Calculated properties

| crystal | system | theory | remark | harmonic wavenumber [cm-1] |
|---|---|---|---|---|
| α-cristobalite SiO2(101) surface with 4.9 single silanol groups per nm² | band of the symmetric O-C stretch of CH bonded to two O (one mode per cell) at the reacting site after the step O-Ru(C5H5)* + HCOOH → O-Ru(O2CH)* + CpH (earlier: RuCp2 binds at O-H and loses Cp as CpH), 1.6 nm² cell | DFT-PBEsol | such values missed their lab check in r2SCAN+rVV10; the product may have lower forms | 1325 |